Compound & Symmetry & System & Theory & Average lattice thermal conductivity for a grain size of 20 nm at room temperature (BTE, r2SCAN+U, atomic mass of one element changed) [W/(m·K)] \\
\hline
delafossite copper scandium oxide & R-3m & temperature: 300, grain: 20, mass of: Sc, mass: 27.0 & Boltzmann equation in r2SCAN+U, with Sc's mass set to 27 & 10.48 \\